Computed values

compound & symmetry & case & theory & remark & result \\
\hline
Hg$_3$Pb$_2$Se$_2$Te$_3$ & C2/m, no. 12 & - & DFT-PBEsol & - & D(E) averaged from about 0.2 eV below to about 0.2 eV above E$_F$ 0.261 states/eV per atom \\
Nb4GaC2P & P-6m2 & at 3 GPa & DFT-PBEsol & - & D(E) averaged from about 0.2 eV below to about 0.2 eV above E$_F$ 0.366 states/eV per atom \\
Co$_5$ZrHf$_4$ & P4/mmm, no. 123 & - & DFT-PBEsol & doubtful & D(E) averaged from about 0.2 eV below to about 0.2 eV above E$_F$ 1.044 states/eV per atom; spin polarization around the Fermi energy -12.72 % \\
AlNiMg$_2$ & P6$_3$/mmc, no. 194 & +1.5% uniaxial strain along [1-100] & DFT-HSE06 & - & D(E) averaged from about 0.2 eV below to about 0.2 eV above E$_F$ 0.263 states/eV per atom; E$_{strain}$ 0.832 meV/atom; stress along the uniaxial loading direction (positive for tension) 1.357 GPa \\
ZnCdAu$_2$ & I4/mmm, no. 139 & - & SCAN & - & D(E) averaged from about 0.2 eV below to about 0.2 eV above E$_F$ 0.237 states/eV per atom; average Fermi velocity 14.96 10⁵ m/s \\
NiTa$_5$ & Cmmm, no. 65 & - & DFT-PBEsol & - & D(E) averaged from about 0.2 eV below to about 0.2 eV above E$_F$ 0.924 states/eV per atom; energy difference ΔE with respect to the P4/mmm phase 17.80 meV/atom \\
In$_3$ZnRh$_2$Y$_3$ & P$\bar{6}$2m, no. 189 & - & DFT-r2SCAN & - & D(E) averaged from about 0.2 eV below to about 0.2 eV above E$_F$ 0.581 states/eV per atom \\
Ag2CdPbO4 & P2/m & - & r2SCAN+rVV10 & - & D(E) averaged from about 0.2 eV below to about 0.2 eV above E$_F$ 0.163 states/eV per atom \\
W$_3$S$_2$ & I4/mmm, no. 139 & - & DFT-HSE06 & - & D(E) averaged from about 0.2 eV below to about 0.2 eV above E$_F$ 0.714 states/eV per atom \\
A15 V$_3$Si & - & +1.5% uniaxial strain along [111], other dimensions held & optB86b-vdW & - & D(E) averaged from about 0.2 eV below to about 0.2 eV above E$_F$ 1.550 states/eV per atom \\
ScIrBa$_2$O$_6$ & Fm$\bar{3}$m, no. 225 & - & BLYP & - & D(E) averaged from about 0.2 eV below to about 0.2 eV above E$_F$ 0.428 states/eV per atom; spin polarization around the Fermi energy -27.17 %; maximum site-projected spin moment 0.961 μ_B \\
CeBiTe & P4/nmm & -1.5% biaxial strain in the (100) plane & DFT-HSE06 & - & D(E) averaged from about 0.2 eV below to about 0.2 eV above E$_F$ 0.118 states/eV per atom; spin polarization around the Fermi energy 0.99 %; maximum site-projected spin moment 0.982 μ_B \\
cubic perovskite NbSrO$_3$ & - & +2% biaxial strain in the (001) plane, other dimensions held & DFT-PBEsol & - & D(E) averaged from about 0.2 eV below to about 0.2 eV above E$_F$ 0.252 states/eV per atom; E$_{strain}$ 13.60 meV/atom; average in-plane stress (tensile positive) 8.182 GPa \\
AlNi$_2$Ca & P4/mmm, no. 123 & - & r2SCAN+rVV10 & - & D(E) averaged from about 0.2 eV below to about 0.2 eV above E$_F$ 0.541 states/eV per atom \\
FePdNi6 & P4/mmm & - & DFT (LDA) & - & D(E) averaged from about 0.2 eV below to about 0.2 eV above E$_F$ 1.266 states/eV per atom; spin polarization around the Fermi energy -63.45 %; Voigt–Reuss–Hill shear modulus 104.5 GPa; polycrystalline Young's modulus (Hill) 274.7 GPa; elastic modulus C$_{11}$ 409.4 GPa; elastic modulus C$_{12}$ 128.1 GPa \\
Pt$_3$Co$_3$MoTi & P$\bar{4}$m2, no. 115 & - & PBEsol+SOC & - & D(E) averaged from about 0.2 eV below to about 0.2 eV above E$_F$ 0.961 states/eV per atom; maximum site-projected spin moment 1.344 μ_B; maximum absolute local orbital moment 0.086 μ_B \\